Calculated properties

vdW-DF-cx run on Ga1 Mg1 Ni2 in P4/mmm finished: V/N = 13 Å3/atom
r2SCAN meta-GGA run on In3 Pd1 Pt2 Zn3 Zr3 in Imm2 finished: V/N = 18 Å3/atom